{"formula": "monoclinic AlGa2In3N6", "sg": "Cm, No. 8", "xc": "PBE", "remark": "doubtful: it includes the strain energy of another functional's geometry", "formation energy [eV/atom]": -0.24}
{"formula": "rhombohedral potassium metaantimonate", "sg": "R-3, No. 148", "xc": "PBE", "remark": "doubtful: it includes the strain energy of another functional's geometry", "formation energy [eV/atom]": -1.45}
{"formula": "orthorhombic MoNbTi2Si8", "sg": "C222, No. 21", "xc": "r2SCAN", "remark": "doubtful: it includes the strain energy of another functional's geometry", "formation energy [eV/atom]": -0.49}
{"formula": "orthorhombic ordered Mg0.75Zn0.25O", "sg": "Pmmm, No. 47", "xc": "r2SCAN", "formation energy [eV/atom]": -2.61}
{"formula": "trigonal Zn3SeTe2", "sg": "P3m1, No. 156", "xc": "PET-OMAD-S (machine-learned potential)", "formation energy [eV/atom]": -0.47}
{"formula": "rhombohedral AlTiO3", "sg": "R3c, No. 161", "xc": "PBEsol", "formation energy [eV/atom]": -2.95}
{"formula": "merenskyite (palladium ditelluride)", "xc": "PET-MAD-S 1.6 (machine-learned potential)", "formation energy [eV/atom]": -0.35, "experiment": "formation enthalpy -75.75 kJ/mol (298.15 K, solution calorimetry)"}
{"formula": "monoclinic SnHfSiGeO8", "sg": "Cm, No. 8", "xc": "r2SCAN", "remark": "doubtful: it includes the strain energy of another functional's geometry", "formation energy [eV/atom]": -2.53}